B-doped monoclinic ZrO$_2$ (P21/c) with B on 12.5% of cation sites and charge-compensating vacancies on 3.12% of O sites, zero external stress, random alloy modelled by one Zr$_{28}$B$_4$O$_{62}$ SQS; DFT-LDA; ε$_r$^S (static, mean): 17.1; lowest principal clamped static permittivity ε^S: 15.0; intermediate principal low-frequency dielectric constant at constant strain, ionic plus electronic: 17.7; maximum principal static dielectric constant, strain-clamped: 18.6
Pca2₁ Hf$_{0.5}$Zr$_{0.5}$O$_2$ with 3.12% Gd on cation sites and 1.56% F on anion sites, zero external stress, random alloy modelled by one Zr$_{16}$Hf$_{15}$GdO$_{63}$F SQS; r2SCAN+rVV10; ε$_r$^S (static, mean): 22.9; static dielectric tensor component ε$_{11}$ at fixed strain, with 1 along the long axis a: 20.0; κ along b (static, fixed strain): 24.6; static dielectric constant along the polar c axis at fixed strain: 24.1
Al-doped monoclinic Hf$_{0.75}$Zr$_{0.25}$O$_2$ (P21/c) with Al on 12.5% of cation sites and charge-compensating vacancies on 3.12% of O sites, zero external stress, random alloy modelled by one Hf$_{21}$Zr$_7$Al$_4$O$_{62}$ SQS; HSE; ε$_r$^S (static, mean): 17.4; lowest principal clamped static permittivity ε^S: 14.7; intermediate principal low-frequency dielectric constant at constant strain, ionic plus electronic: 18.0; maximum principal static dielectric constant, strain-clamped: 19.5
t-Hf$_{0.5}$Zr$_{0.5}$O$_2$ (space group P42/nmc) co-doped with 6.25% La and 3.12% Ge on cation sites plus 1.56% compensating V_O per O site, zero external stress, random alloy modelled by one Zr$_{15}$Hf$_{14}$La$_2$GeO$_{63}$ SQS; r2SCAN+rVV10 (remark: this method missed its lab check); ε$_r$^S (static, mean): 39.8; lowest principal clamped static permittivity ε^S: 22.2; intermediate principal low-frequency dielectric constant at constant strain, ionic plus electronic: 44.1; maximum principal static dielectric constant, strain-clamped: 52.9
t-Hf$_{0.5}$Zr$_{0.5}$O$_2$ (space group P42/nmc) co-doped with 12.5% Al and 6.25% Ti on cation sites plus 3.12% compensating V_O per O site, zero external stress, random alloy modelled by one Hf$_{13}$Zr$_{13}$Al$_4$Ti$_2$O$_{62}$ SQS; GGA-PBEsol (remark: the same calculation in r2SCAN+rVV10 missed its lab check; the tetragonal cell is distorted, and is tetragonal only on average); ε$_r$^S (static, mean): 43.8; lowest principal clamped static permittivity ε^S: 20.6; intermediate principal low-frequency dielectric constant at constant strain, ionic plus electronic: 40.7; maximum principal static dielectric constant, strain-clamped: 70.1
polar orthorhombic (Pca21) ZrO2 with La on 3.12% of the cation sites and Nb on 3.12% of the cation sites, stress-free, one quasi-random Zr30LaNbO64 cell; r²SCAN; ε$_r$^S (static, mean): 27.2; static dielectric tensor component ε$_{11}$ at fixed strain, with 1 along the long axis a: 22.7; κ along b (static, fixed strain): 29.6; static dielectric constant along the polar c axis at fixed strain: 29.4
Gd-doped rutile TiO$_2$ with 2 Gd replacing Ti and 1 O vacancy per 12 formula units, energetically most favorable arrangement found, no external stress, P1 space group, axes of the rutile parent cell with a ≤ b, single-domain fixed-cell response at 0 K; r2SCAN+rVV10 with PBEsol's Born charges and ε∞ (remark: this method missed its lab check; the rutile cell is partly reconstructed; the rutile cell can't hold a distortion that may lower it; the cell is polar, so this may be a frozen ferroelectric's response; undoped rutile TiO2 comes out much too soft); orientationally averaged static dielectric constant: 46.1; static k-value in the a direction: 32.2; static κ along the b axis: 34.9; static dielectric tensor component ε$_{cc}$: 71.2
anatase-type TiO$_2$ with Ti-site co-doping by 1 La and 1 Sb per 8 formula units, lowest-energy arrangement identified, zero stress, space group P1, ideal anatase setting with a ≤ b, monodomain, clamped (constant-strain) response at 0 K; r2SCAN+rVV10 with PBEsol's Born charges and ε∞ (remark: this method missed its lab check; a very soft mode makes the permittivity uncertain along one axis; the cell is polar, so this may be a frozen ferroelectric's response); orientationally averaged static dielectric constant: 44.1; static k-value in the a direction: 25.6; static κ along the b axis: 85.3; static dielectric tensor component ε$_{cc}$: 21.3
Si-doped monoclinic HfO$_2$ (P21/c) with 6.25% of cation sites substituted, ε$_{xx}$ = ε$_{yy}$ = +3% referred to the polar phase's (001) plane, this phase's own lowest-energy orientation, one SQS realization, Hf$_{30}$Si$_2$O$_{64}$; r2SCAN+rVV10 (remark: not checked against measurements); ε$_r$^S (static, mean): 17.5; static out-of-plane κ at fixed strain, long and twofold axes in the film plane: 19.0; average high-frequency dielectric constant ε$_∞$: 4.47; lowest principal clamped static permittivity ε^S: 15.0; intermediate principal low-frequency dielectric constant at constant strain, ionic plus electronic: 18.0; maximum principal static dielectric constant, strain-clamped: 19.4
polar orthorhombic Hf$_{0.5}$Zr$_{0.5}$O$_2$ (space group 29) with cation-site Ba at 6.25% and compensating O vacancies on 3.12% of the O sublattice, (001) growth plane, +2% biaxial strain, disorder represented by a single quasi-random Hf$_{15}$Zr$_{15}$Ba$_2$O$_{62}$ supercell; DFT-LDA (remark: not checked against measurements); ε$_r$^S (static, mean): 25.7; film k value (static, out-of-plane, fixed strain): 26.9; average high-frequency dielectric constant ε$_∞$: 5.25; static dielectric tensor component ε$_{11}$ at fixed strain, with 1 along the long axis a: 23.3; κ along b (static, fixed strain): 27.0; static dielectric constant along the polar c axis at fixed strain: 26.9
aluminum and gadolinium co-doped monoclinic ZrO$_2$ (P21/c) on 3.12% and 3.12% of cation sites respectively, with 1.56% of O sites vacant for charge compensation, zero external stress, random alloy modelled by one Zr$_{30}$AlGdO$_{63}$ SQS; r2SCAN+rVV10; ε$_r$^S (static, mean): 19.7; lowest principal clamped static permittivity ε^S: 16.7; intermediate principal low-frequency dielectric constant at constant strain, ionic plus electronic: 20.8; maximum principal static dielectric constant, strain-clamped: 21.7
rutile TiO2 with 2 Al for Ti and 1 O vacancy in 16 formula units, lowest arrangement found, (110) film strained 50% of the way to the lattice of SnO2, space group Cm, the ideal rutile cell's axes a ≤ b, single domain at 0 K and fixed strain; DFT-LDA (remark: the same calculation in r2SCAN+rVV10 missed its lab check; the rutile cell can't hold a distortion that may lower it; for one orientation of the dopants; the cell is polar, so this may be a frozen ferroelectric's response; undoped rutile TiO2 comes out much too soft); orientationally averaged static dielectric constant: 136; static dielectric constant perpendicular to the film: 41.6; static k-value in the a direction: 121; static κ along the b axis: 121; static dielectric tensor component ε$_{cc}$: 166
Sn-doped, O-deficient polar orthorhombic Pca2_1 HfO$_2$ with Sn on 3.12% of cation sites and uncompensated vacancies on 3.12% of O sites, zero external stress, random alloy modelled by one Hf$_{31}$SnO$_{62}$ SQS; HSE (remark: not checked against measurements); ε$_r$^S (static, mean): 21.5; average high-frequency dielectric constant ε$_∞$: 4.67; static dielectric tensor component ε$_{11}$ at fixed strain, with 1 along the long axis a: 19.3; κ along b (static, fixed strain): 22.4; static dielectric constant along the polar c axis at fixed strain: 22.9
monoclinic (P21/c) Hf0.5Zr0.5O2 with Ca on 3.12% of the cation sites and compensating vacancies on 1.56% of the O sites, clamped to the polar phase's (001) plane at 0% biaxial strain, in its own lowest orientation, one quasi-random Zr16Hf15CaO63 cell; r²SCAN (remark: not checked against measurements); ε$_r$^S (static, mean): 18.8; clamped out-of-plane static dielectric constant with the long axis normal to the film and the 2-fold axis in-plane: 15.9; average high-frequency dielectric constant ε$_∞$: 4.66; lowest principal clamped static permittivity ε^S: 15.5; intermediate principal low-frequency dielectric constant at constant strain, ionic plus electronic: 20.3; maximum principal static dielectric constant, strain-clamped: 20.5
scandium and phosphorus co-doped tetragonal-phase HfO$_2$ (P42/nmc), at 9.38% and 9.38% of cation sites, respectively, zero external stress, random alloy modelled by one Hf$_{26}$Sc$_3$P$_3$O$_{64}$ SQS; DFT-LDA (remark: the same calculation in r2SCAN+rVV10 missed its lab check; the tetragonal cell is distorted, and is tetragonal only on average; the cell is held, and may deform if free); ε$_r$^S (static, mean): 33.6; lowest principal clamped static permittivity ε^S: 21.9; intermediate principal low-frequency dielectric constant at constant strain, ionic plus electronic: 30.0; maximum principal static dielectric constant, strain-clamped: 48.8
polar orthorhombic ZrO$_2$ (space group 29) with cation-site Mg at 3.12% and compensating O vacancies on 1.56% of the O sublattice, (111) growth plane, -3% biaxial strain, disorder represented by a single quasi-random Zr$_{31}$MgO$_{63}$ supercell; r²SCAN (remark: not checked against measurements); ε$_r$^S (static, mean): 25.1; film k value (static, out-of-plane, fixed strain): 27.2; average high-frequency dielectric constant ε$_∞$: 4.96; static dielectric tensor component ε$_{11}$ at fixed strain, with 1 along the long axis a: 20.3; κ along b (static, fixed strain): 24.8; static dielectric constant along the polar c axis at fixed strain: 30.1
indium and niobium co-doped tetragonal-phase HfO$_2$ (P42/nmc), at 12.5% and 12.5% of cation sites, respectively, zero external stress, random alloy modelled by one Hf$_{24}$In$_4$Nb$_4$O$_{64}$ SQS; GGA-PBEsol (remark: the same calculation in r2SCAN+rVV10 missed its lab check; the tetragonal cell is distorted, and is tetragonal only on average); ε$_r$^S (static, mean): 52.0; lowest principal clamped static permittivity ε^S: 19.6; intermediate principal low-frequency dielectric constant at constant strain, ionic plus electronic: 55.9; maximum principal static dielectric constant, strain-clamped: 80.6
t-phase HfO$_2$ (space group P42/nmc), in-plane cell vectors of the polar phase's (111) plane scaled by 0% biaxial strain, own orientation of lowest energy; GGA-PBEsol (remark: the same calculation in r2SCAN+rVV10 missed its lab check; functionals disagree widely); ε$_r$^S (static, mean): 87.6; out-of-plane static permittivity at fixed strain, fourfold axis about 55° from the film normal: 103.1; lowest principal clamped static permittivity ε^S: 17.9; intermediate principal low-frequency dielectric constant at constant strain, ionic plus electronic: 96.1; maximum principal static dielectric constant, strain-clamped: 148.7
lanthanum and yttrium co-doped monoclinic ZrO$_2$ (P21/c) on 6.25% and 6.25% of cation sites respectively, with 3.12% of O sites vacant for charge compensation, zero external stress, random alloy modelled by one Zr$_{28}$La$_2$Y$_2$O$_{62}$ SQS; DFT-LDA; ε$_r$^S (static, mean): 20.0; lowest principal clamped static permittivity ε^S: 17.3; intermediate principal low-frequency dielectric constant at constant strain, ionic plus electronic: 20.4; maximum principal static dielectric constant, strain-clamped: 22.3
perovskite-structured SrHfO$_3$, film orientation: (111), biaxial strain: +2%, SG: P21/c, axes: pseudocubic a ≤ b ≤ c, T: 0 K, single domain, constant strain; GGA-PBEsol (remark: not checked against measurements); orientationally averaged static dielectric constant: 34.3; static dielectric constant perpendicular to the film: 29.9; static k-value in the a direction: 32.9; static κ along the b axis: 32.9; static dielectric tensor component ε$_{cc}$: 37.1
Nd-doped monoclinic ZrO$_2$ (P21/c) with Nd on 6.25% of cation sites and charge-compensating vacancies on 1.56% of O sites, zero external stress, random alloy modelled by one Zr$_{30}$Nd$_2$O$_{63}$ SQS; r2SCAN+rVV10; ε$_r$^S (static, mean): 20.2; lowest principal clamped static permittivity ε^S: 16.7; intermediate principal low-frequency dielectric constant at constant strain, ionic plus electronic: 21.2; maximum principal static dielectric constant, strain-clamped: 22.7
anatase-type TiO$_2$ with Ti-site co-doping by 2 In and 1 Mo per 8 formula units, lowest-energy arrangement identified, zero stress, space group P1, ideal anatase setting with a ≤ b, monodomain, clamped (constant-strain) response at 0 K; r2SCAN+rVV10 with PBEsol's Born charges and ε∞ (remark: this method missed its lab check; the cell is polar, so this may be a frozen ferroelectric's response); orientationally averaged static dielectric constant: 40.5; static k-value in the a direction: 33.9; static κ along the b axis: 67.6; static dielectric tensor component ε$_{cc}$: 19.8
polar orthorhombic HfO$_2$ (space group 29) with cation-site Y at 12.5% and compensating O vacancies on 3.12% of the O sublattice, (001) growth plane, 0% biaxial strain, disorder represented by a single quasi-random Hf$_{28}$Y$_4$O$_{62}$ supercell; GGA-PBEsol (remark: not checked against measurements); ε$_r$^S (static, mean): 23.2; film k value (static, out-of-plane, fixed strain): 25.8; average high-frequency dielectric constant ε$_∞$: 4.97; static dielectric tensor component ε$_{11}$ at fixed strain, with 1 along the long axis a: 20.1; κ along b (static, fixed strain): 23.7; static dielectric constant along the polar c axis at fixed strain: 25.8
Cr-doped tetragonal (P42/nmc) HfO$_2$ with Cr on 12.5% of cation sites and compensating vacancies on 3.12% of O sites, zero external stress, random alloy modelled by one Hf$_{28}$Cr$_4$O$_{62}$ SQS; GGA-PBEsol (remark: the same calculation in r2SCAN+rVV10 missed its lab check; the tetragonal cell is distorted, and is tetragonal only on average; the gap is narrow, which makes responses unsure); ε$_r$^S (static, mean): 27.0; lowest principal clamped static permittivity ε^S: 21.9; intermediate principal low-frequency dielectric constant at constant strain, ionic plus electronic: 28.9; maximum principal static dielectric constant, strain-clamped: 30.2